DFT results

formula; case; functional; remark; result
gaseous SiMe3(OiPr)⁺; doublet, cation of: isopropoxytrimethylsilane; ωB97X-D3(BJ); -; "Si Hirshfeld charge 0.54 e; min. Hirshfeld charge per Me ligand 0.06 e; most positive sum of stockholder (Hirshfeld) atomic charges over one methyl ligand 0.28 e; Hirshfeld (stockholder) charge of the isopropoxy moiety 0.07 e; Hirshfeld spin population on the Si atom 0.12; minimum Hirshfeld spin population of an individual coordinated methyl group 0.05"
t-phase ZrO2 (space group P42/nmc) with 6.25 cation% Al and 6.25 cation% Ta; fully relaxed Zr28Al2Ta2O64 supercell, one special quasi-random structure; HSE06 hybrid DFT; "not checked against measurements; the tetragonal cell is distorted, and is tetragonal only on average"; calculated E_gap (counting any defect levels) 5.47 eV
V_O in a-In-Ga-Zn-O (In:Ga:Zn = 4:1:1); N = 174 atoms, sample 3; r2SCAN + transition-state theory; "a learned potential made the glass; not checked against measurements"; "base-10 logarithm of the defect diffusivity in cm²/s at 100 °C in the +2 charge state -17.9; base-10 logarithm of the defect diffusivity in cm²/s at 200 °C in the +2 charge state -14.6; base-10 logarithm of the defect diffusivity in cm²/s at 300 °C in the +2 charge state -12.5; base-10 logarithm of the defect diffusivity in cm²/s at 400 °C in the +2 charge state -11.0"
aqueous cleavage of the Si-O bond of Si(OH)2-O in the ring Si(OH)2O(SiH2O) (a cluster model of strained SiO2) by acid hydrolysis with H3O⁺; 3 added explicit waters, c(etchant) = 1 mol/L, along the associative path; ωB97M-V/SMD//B3LYP-D4; "this method missed its lab check; probably too high, as the hydronium must stay beside the bond"; "ΔG‡ at 25 °C (maximum rise in G from the reactants or any prior minimum) 49.8 kJ/mol; log10 of the pseudo-first-order Eyring rate constant per bond in s⁻¹ at 25 °C and 1 mol/L etchant 4.1; log_10 of the per-bond second-order Eyring rate constant (M⁻¹ s⁻¹) at 25 °C in the dilute limit 4.1"
InGaZnO4 in the amorphous state; "O atom (bonded to 2 In, 1 Ga and 1 Zn; 3.28 Å from the defect) at an O vacancy holding one H (charge -1; as H on metal; the missing O was bonded to 2 In and 1 Ga; nearest metals In at 1.9 Å, In at 2.5 Å, Ga at 3.1 Å, Ga at 3.7 Å and Ga at 3.8 Å)"; HSE06 on r2SCAN geometries; "such values missed their lab check; a learned potential made the glass; it may ionize in a larger cell; metals trap two of the electrons, and in HSE06 such forms are almost never as stable as charge +1; the sign means little, as η is near 1"; ¹⁷O QCC (C_Q) -3.01 MHz
reaction RhF6(g) + 2 NH3(g) → Rh(s) + N2(g) + 6 HF(g); -; ωB97M-V with measured sublimation enthalpies; this method missed its lab check; Δ_rH(298 K) -9.37 eV
clean Ru(0001); "reaction Ta(NMe2)5 → Ta(NMe2)4* + NMe2* (Ta(NMe2)5 = pentakis(dimethylamido)tantalum) at a full inhibitor layer of acetic acid (bound by AcOH → C2H3O2* + ½ H2; 7.6 per nm²), in-plane cell area 1.57 nm², pressure of the gas 10 Pa"; transition-state theory on r2SCAN+rVV10; "not checked against measurements; a surface atom is drawn up, over an unknown barrier; from a constrained structure, not a true saddle; its electronic state is in doubt; the top may be a constrained point on the way into the layer; with estimated vibrations"; "base-10 logarithm of the Arrhenius A factor for reaction from the adsorbed precursor state in s⁻¹ at 250 °C 9.6; log10(k/s⁻¹) from the adsorbed state at 250 °C -45.8"
gaseous PbI2; name: lead diiodide; CCSD(T)//ωB97X-D3(BJ); not checked against measurements; "vertical ionization potential 8.86 eV; adiabatic ionization potential with rearrangement of the cation 8.62 eV; AEA 1.98 eV"